Computed values

compound, symmetry, system, functional, remark, result
Al1 B2 N2 P1, I-4m2, -, r2SCAN, -, lattice constant a 2.981 Å; lattice constant c 12.64 Å; density 3.181 g/cm³; mean distance to the nearest neighbour 1.774 Å; shortest distance between two atoms 1.719 Å
Al5 As1 Ga3 N7, Cm, "V_N× defect (site 1 of 7), 32-atom host supercell", r2SCAN, -, mean outward shift of the defect site's first shell of neighbours -0.001 Å; largest shift of a host atom 0.147 Å
Pt2Ag5, C2/m, "(001) surface, 12.4 Å film", r2SCAN, -, mean distance to the nearest neighbour 2.794 Å; distance between the film's outermost nuclei 11.36 Å; shortest distance between two atoms 2.770 Å
Fe1 Rh4, I4/mmm, -, r2SCAN, not the ground state, lattice constant a 2.708 Å; lattice constant c 18.46 Å; density 11.46 g/cm³; mean distance to the nearest neighbour 2.631 Å; shortest distance between two atoms 2.608 Å
ordered CaFeO₂Br₀.₅Cl₀.₅, Cm, -, CHGNet 0.3.0 (machine-learned potential), -, shear modulus (Hill average) 18.57 GPa; Young's modulus (Hill average) 49.45 GPa; highest zone-centre vibration of the computed cell 513.1 cm⁻¹; energy of mixing from CaFeO2Cl and CaFeO2Br in the C2/m structure 1.110 meV/atom; Poisson's ratio (Hill average) 0.332; longitudinal speed of sound in a polycrystal 4.567 km/s
Ge3 Mo1 Pt2(010) slab, Pmc2₁, 9.3 Å thick, r2SCAN, -, work function 4.27 eV
ScTaS4, P2/m, "P substituting for S (next to 2 Sc and 1 Ta), 1 in 16", HSE06+D3(BJ), -, calculated widest gap near the Fermi level 0.276 eV; calculated gap between filled and empty levels 0.000 eV
Cs1 H3 Na2(010) slab, Immm, 9.5 Å thick, HSE06, -, calculated band gap 3.91 eV
B4 Hf1 Ir3, P6₃/m, "Hf_Ir× defect, 32-atom cell, μ_i = μ_i(pure element)", HSE06, doubtful: it includes the strain energy of another functional's geometry, formation energy 0.62 eV
Ba3CaIr2O9, P-3m1, -, HSE06, "doubtful: the run may have ended in a false, metastable or unconverged electronic or spin state", density of states within about 0.4 eV of the Fermi level 0.139 states/eV per atom
Au1 Cs1 H3, I4/mmm, "Ba_Cs defect, 1 in every 6 substituted", PBEsol, -, substitution energy -0.43 eV
InAl5Te3Se3, Cm, -, r2SCAN+D3(BJ), -, hole mass (harmonic mean over directions) 0.787 m_e